boron thiophosphate in I222 by r2SCAN+rVV10 -> net magnetization 0.00 μB per atom